crystal & symmetry & case & method & remark & isotropic component of the aluminum-27 hyperfine interaction [MHz] & ²⁷Al dipolar hyperfine coupling b (A∥ = a_iso + 2b) [MHz] \\
\hline
wurtzite AlN & - & B–Li complex (B_Al–Li_Al), charge -1, spin 1/2, about C1 symmetry, nucleus: Al with 4 N at 1.86 to 1.96 Å, 1.96 Å from the atom with the most spin & PBEsol on HSE06 geometries & the isotropic part lacks core polarization & -19.0 & 0.80 \\
α-Al2O3 & R-3c & C on O's site next to Y on Al's site, charge 0, spin 1, about C1 symmetry, nucleus: Al with 5 O at 1.85 to 2.03 Å and 1 C at 1.93 Å, 1.93 Å from the atom with the most spin & DD-PBE0 on HSE06 geometries & the isotropic part lacks core polarization & -26.1 & 1.51 \\